formula; symmetry; system; method; remark; result
InGaZnO₄ (amorphous, 6.9 surface OH per nm²); -; "surface Ga atom (bonded to 4 O, and to N of the adsorbate; 0.6 Å below the adsorbate-free surface's top heavy atom) beside intact adsorbed Ta(NMe2)5, coverage = 0.86/nm2"; r2SCAN+rVV10; "one small patch, and a learned potential made the glass; the surface is metastable, as it has a lower form; at best metastable, as a reacted form is lower"; "shortest bond length Ga-O 1.89 Å; longest bond length Ga-O 1.99 Å; bond length Ga-N (to the adsorbate) 2.05 Å"
quartz (SiO₂); P3₂21; interstitial C (Cᵢ), charge -1, spin 1/2, about C1 symmetry, nucleus: O with 2 Si at 1.62 to 1.63 Å, 2.76 Å from the atom with the most spin; HSE; -; "principal ¹⁷O hyperfine value (smallest in size) -2.19 MHz; principal ¹⁷O hyperfine value (middle in size) -2.29 MHz; principal ¹⁷O hyperfine value (largest in size) -8.81 MHz; core-polarization part of the isotropic ¹⁷O hyperfine coupling 1.50 MHz"
a-HfO₂ with an OH site density of 6.7 sites/nm²; -; "reaction O-H* + HfCp(NMe2)3 → O-Hf(C5H5)(NMe2)2* + HNMe2 (HfCp(NMe2)3 = (cyclopentadienyl)tris(dimethylamido)hafnium) at a full inhibitor layer of ethanol (bound by EtOH + OH* → C2H5O* + H2O; 5.9 per nm²), 1.19 nm² supercell"; r2SCAN+rVV10; "not checked against measurements; a surface atom is drawn up, over an unknown barrier; an unconfirmed saddle; one patch of a glass that a learned potential made"; "transition-state energy (relative to the separated reactants) 1.66 eV; activation barrier (from the adsorbed state) 2.44 eV; shift of the transition-state energy by the inhibitor (inhibited less uninhibited surface, each at its best site) 3.39 eV"